Calculated properties

We ran HISS+SOC on monoclinic Al1 Lu1 O7 Si2 (C2) (remark: doubtful: it includes the strain energy of another functional's geometry) and found that its Lu2Si2O7–Al2Si2O7 mixing energy (C2/m endmembers as reference) is 3.585 meV per atom.